HfO$_{2}$, tetragonal, S.G. P42/nmc, cation sites 6.25% La and 6.25% Nb, zero pressure, one Hf$_{28}$La$_{2}$Nb$_{2}$O$_{64}$ SQS by DFT-LDA (remark: the same calculation in r2SCAN+rVV10 missed its lab check; the tetragonal cell is distorted, and is tetragonal only on average) → relative energy (polar Pca2_1 phase = 0) 31.1 meV per formula unit
Sc/F co-substituted tetragonal ZrO$_{2}$ of space group P42/nmc, with Sc on 12.5% of cation sites and F on 6.25% of anion sites, zero pressure, one Zr$_{28}$Sc$_{4}$O$_{60}$F$_{4}$ SQS by r²SCAN (remark: the same calculation in r2SCAN+rVV10 missed its lab check; the tetragonal cell has distorted in this method) → relative energy (polar Pca2_1 phase = 0) 34.5 meV per formula unit
monoclinic ZrO$_{2}$, space group P21/c, with Ce substituted on 12.5% of the cation sublattice, zero pressure, one Zr$_{28}$Ce$_{4}$O$_{64}$ SQS by GGA-PBEsol (remark: not checked against measurements) → relative energy (polar Pca2_1 phase = 0) -27.6 meV per formula unit
tetragonal (P42/nmc) phase of Hf$_{0.5}$Zr$_{0.5}$O$_{2}$ doped with La on 18.8% of cation sites, with 4.69% of the O sites vacant for charge compensation, zero pressure, one Hf$_{13}$Zr$_{13}$La$_{6}$O$_{61}$ SQS by r2SCAN+rVV10 (remark: this method missed its lab check; the polar phase is strongly distorted; the tetragonal cell is distorted, and is tetragonal only on average; nearer to cubic than to tetragonal) → relative energy (polar Pca2_1 phase = 0) -74.4 meV per formula unit